silicon (Si) (Fd3̄m), Si PKA, bonded to 4 Si, 144-atom cell at 0 K, kicked along [1 -0.62 0.12], 43° from pointing at a bonded neighbour, on a line that passes 1.0 Å from the Si atom 3.7 Å ahead, one trajectory after a recoil of 17.2 eV | r2SCAN molecular dynamics | potential energy over the perfect crystal's (at 4.17 fs): 1.27 eV | potential energy over the perfect crystal's (at 5.25 fs): 1.92 eV | potential energy over the perfect crystal's (at 7.48 fs): 3.38 eV | potential energy over the perfect crystal's (at 11.07 fs): 4.94 eV | potential energy over the perfect crystal's (at 16.28 fs): 4.99 eV | potential energy over the perfect crystal's (at 24.68 fs): 7.30 eV
SiO2, recoiling O atom, α-quartz structure, bonded to 2 Si, 180-atom cell at 0 K, kicked along [-0.37 -0.63 1 -0.83], 23° from pointing at a bonded neighbour, on a line that passes 0.6 Å from the Si atom 1.5 Å ahead, one trajectory after a recoil of 35.7 eV | RPBE on r2SCAN geometries (remark: not checked against measurements) | potential energy over the perfect crystal's (at the trajectory's highest frame): 23.52 eV
SiC (P63mc), recoiling Si atom, 4H polytype, on one of the polytype's inequivalent sites, bonded to 4 C, 192-atom cell at 0 K, kicked about 3° off the line of one of its bonds, towards that neighbour, 3° from pointing at a bonded neighbour, 109° from the c axis, on a line that passes 0.1 Å from the C atom 1.9 Å ahead, one trajectory after a recoil of 22.6 eV | HSE06 on r2SCAN geometries (remark: not checked against measurements) | potential energy over the perfect crystal's (at the trajectory's highest frame): 18.51 eV
SiGe (F-43m), recoiling Si atom, bonded to 4 Ge, 144-atom cell at 0 K, kicked along [0.27 -0.77 1], 48° from pointing at a bonded neighbour, on a line that passes 1.0 Å from the Si atom 3.8 Å ahead, one trajectory after a recoil of 11.9 eV | r2SCAN molecular dynamics | potential energy over the perfect crystal's (at 3.75 fs): 0.64 eV | potential energy over the perfect crystal's (at 5.03 fs): 1.09 eV | potential energy over the perfect crystal's (at 7.67 fs): 2.19 eV | potential energy over the perfect crystal's (at 11.95 fs): 3.71 eV | potential energy over the perfect crystal's (at 16.59 fs): 4.13 eV | potential energy over the perfect crystal's (at 24.68 fs): 4.49 eV
hafnia (HfO₂), O PKA, monoclinic baddeleyite structure, axes a < b < c, β = 99°, bonded to 4 Hf, 192-atom cell at 0 K, kicked along [1 0.07 0.37], 61° from pointing at a bonded neighbour, on a line that passes 0.9 Å from the O atom 2.8 Å ahead, one trajectory after a recoil of 27.1 eV | r2SCAN molecular dynamics | potential energy over the perfect crystal's (at 311.8 fs): 13.07 eV | potential energy over the perfect crystal's (at 469.3 fs): 11.33 eV
silicon nitride (Si₃N₄), N PKA, β-Si3N4 structure, on a threefold axis, bonded to 3 Si, 182-atom cell at 0 K, kicked about 3° off [-1010], 50° from pointing at a bonded neighbour, on a line that passes 1.3 Å from the Si atom 1.1 Å ahead, one trajectory after a recoil of 14.3 eV | PBEsol on r2SCAN geometries (remark: not checked against measurements) | potential energy over the perfect crystal's (at the trajectory's highest frame): 11.42 eV
gallium(III) arsenide (GaAs) (F4̄3m), As PKA, bonded to 4 Ga, 144-atom cell at 0 K, kicked along [0.32 -0.48 1], 26° from pointing at a bonded neighbour, on a line that passes 1.1 Å from the Ga atom 2.2 Å ahead, one trajectory after a recoil of 17.2 eV | HSE06 on r2SCAN geometries (remark: not checked against measurements) | potential energy over the perfect crystal's (at the trajectory's highest frame): 14.61 eV
AlN (P63mc), recoiling N atom, wurtzite structure, bonded to 4 Al, 192-atom cell at 0 K, kicked along [-0.37 1 -0.63 0.32], 20° from pointing at a bonded neighbour, on a line that passes 0.7 Å from the Al atom 1.8 Å ahead, one trajectory after a recoil of 39.1 eV | PBEsol on r2SCAN geometries (remark: not checked against measurements) | potential energy over the perfect crystal's (at the trajectory's highest frame): 28.28 eV
MgO (Fm-3m), recoiling O atom, bonded to 6 Mg, 184-atom cell at 0 K, kicked along [0.59 -0.85 -1], 46° from pointing at a bonded neighbour, on a line that passes 0.8 Å from the Mg atom 3.5 Å ahead, one trajectory after a recoil of 35.7 eV | r2SCAN molecular dynamics | potential energy over the perfect crystal's (at 2.71 fs): 2.03 eV | potential energy over the perfect crystal's (at 3.8 fs): 3.90 eV | potential energy over the perfect crystal's (at 5.48 fs): 7.34 eV | potential energy over the perfect crystal's (at 8.47 fs): 12.18 eV | potential energy over the perfect crystal's (at 12.52 fs): 15.87 eV | potential energy over the perfect crystal's (at 18.33 fs): 14.94 eV
gallium(III) nitride (GaN) (P6₃mc), Ga PKA, wurtzite structure, bonded to 4 N, 192-atom cell at 0 K, kicked about 3° off the line of one of its bonds, away from that neighbour, 67° from pointing at a bonded neighbour, 72° from the c axis, on a line that passes 1.3 Å from the Ga atom 4.3 Å ahead, one trajectory after a recoil of 24.8 eV | RPBE on r2SCAN geometries (remark: not checked against measurements) | potential energy over the perfect crystal's (at the trajectory's highest frame): 18.93 eV
aluminum oxide (Al₂O₃), Al PKA, corundum structure, bonded to 6 O, 190-atom cell at 0 K, kicked along [0.05 0.95 -1 -0.04], 38° from pointing at a bonded neighbour, on a line that passes 0.8 Å from the O atom 4.3 Å ahead, one trajectory after a recoil of 17.2 eV | HSE06 on r2SCAN geometries (remark: not checked against measurements) | potential energy over the perfect crystal's (at the trajectory's highest frame): 12.04 eV
C (Fd-3m), recoiling C atom, bonded to 4 C, 184-atom cell at 0 K, kicked about 3° off [110], 37° from pointing at a bonded neighbour, on a line that passes 0.1 Å from the C atom 2.5 Å ahead, one trajectory after a recoil of 61.6 eV | r2SCAN molecular dynamics | potential energy over the perfect crystal's (at 24.48 fs): 51.89 eV | potential energy over the perfect crystal's (at 35.74 fs): 46.86 eV | potential energy over the perfect crystal's (at 54.3 fs): 42.35 eV | potential energy over the perfect crystal's (at 81.19 fs): 43.44 eV | potential energy over the perfect crystal's (at 121.4 fs): 41.25 eV | potential energy over the perfect crystal's (at 180.97 fs): 35.59 eV
Ge (Fd-3m), recoiling Ge atom, bonded to 4 Ge, 144-atom cell at 0 K, kicked along [-0.04 -0.73 1], 35° from pointing at a bonded neighbour, on a line that passes 0.6 Å from the Ge atom 4.0 Å ahead, one trajectory after a recoil of 51.4 eV | r2SCAN molecular dynamics | potential energy over the perfect crystal's (at 5.82 fs): 3.00 eV | potential energy over the perfect crystal's (at 7.82 fs): 5.50 eV | potential energy over the perfect crystal's (at 12.02 fs): 10.51 eV | potential energy over the perfect crystal's (at 17.64 fs): 8.68 eV | potential energy over the perfect crystal's (at 25.89 fs): 14.45 eV | potential energy over the perfect crystal's (at 39.91 fs): 20.83 eV
molybdenum disulphide (MoS₂), S PKA, 2H polytype, bonded to 3 Mo, 150-atom cell at 0 K, at r2SCAN+rVV10's lattice, kicked about 3° off [000-1], 128° from pointing at a bonded neighbour, on a line that passes 0.2 Å from the Mo atom 4.7 Å ahead, one trajectory after a recoil of 8.29 eV | r2SCAN (remark: not checked against measurements) | potential energy over the perfect crystal's (at the trajectory's highest frame): 7.60 eV
WS2, recoiling S atom, 2H polytype, bonded to 3 W, 150-atom cell at 0 K, at r2SCAN+rVV10's lattice, kicked about 3° off the line of one of its bonds, towards that neighbour, 3° from pointing at a bonded neighbour, 47° from the c axis, on a line that passes 0.1 Å from the W atom 2.4 Å ahead, one trajectory after a recoil of 17.2 eV | r2SCAN molecular dynamics | potential energy over the perfect crystal's (at 4.48 fs): 2.44 eV | potential energy over the perfect crystal's (at 5.68 fs): 4.35 eV | potential energy over the perfect crystal's (at 8.42 fs): 10.80 eV | potential energy over the perfect crystal's (at 11.9 fs): 15.06 eV | potential energy over the perfect crystal's (at 17.38 fs): 4.01 eV | potential energy over the perfect crystal's (at 26.62 fs): 1.90 eV